DFT results

- InSbO3 (R3m), germanium on the antimony site (GeSb), 1/7 substitution: r2SCAN+rVV10 substitution energy E_sub 1.24 eV
- Ba2PtSi(11-20) surface (R3m), thickness t = 8.6 Å: r2SCAN+SOC work function Φ 2.29 eV
- Zr2ZnIn(110) surface (P4/mmm), thickness t = 4.3 Å: HSE06 electronic DOS in a window of about ±0.2 eV centered on the Fermi energy 1.256 states/eV per atom
- SrMg2PtIn (I4mm): r2SCAN electronic DOS in a window of about ±0.4 eV centered on the Fermi energy 0.503 states/eV per atom